{"compound": "(110) zinc-blende SiC surface", "system": "9.3-Å-thick slab passivated with hydrogen", "method": "PBE", "slab thickness between the outermost non-H nuclei [Å]": 7.731, "minimum interatomic distance excluding H atoms [Å]": 1.879}
{"compound": "(112̄0) trigonal ordered Si₀.₅Ge₀.₅ surface", "space_group": "P3̄m1, trigonal", "system": "9.9-Å-thick slab passivated with hydrogen", "method": "PBE", "slab thickness between the outermost non-H nuclei [Å]": 8.004, "minimum interatomic distance excluding H atoms [Å]": 2.365}